First-principles data

We ran RPBE on rescaled r²SCAN geometries on an interstitial Ar atom (Ar_i) in cubic Mo [Im-3m] (under 1 bar of Ar, if no compound forms) (remark: not checked against measurements) and found that its log10 of the solubility in Ar atoms per host atom (100 °C) is -180.9, its log10 of the solubility in Ar atoms per host atom (400 °C) is -103.2 and its log10 of the solubility in Ar atoms per host atom (800 °C) is -67.2.